We ran r²SCAN+rVV10 on Ca2Sc3InO8 in Cm (remark: doubtful: it includes the strain energy of another functional's geometry) and found that its excess enthalpy over a mechanical mixture of Cmcm CaSc$_{2}$O$_{4}$ and Cmcm CaIn$_{2}$O$_{4}$ is 8.593 meV atom⁻¹. We ran hybrid DFT (HSE06) on CaScInO4 in Cmc21 and found that its excess enthalpy over a mechanical mixture of Cmcm CaSc$_{2}$O$_{4}$ and Cmcm CaIn$_{2}$O$_{4}$ is 14.1 meV atom⁻¹.